Compound & Symmetry & System & Theory & Electronic density of states near the Fermi level (within about 0.4 eV) [states/eV per atom] \\
\hline
copper aluminum phosphide Cu$_5$AlP & P4/mmm & neutral $\mathrm{v_{Al}}$, 28-atom simulation cell & OFR2 & 0.317 \\
ordered CaAl$_{0.5}$Ga$_{3.5}$ & C222 & - & HISS & 0.182 \\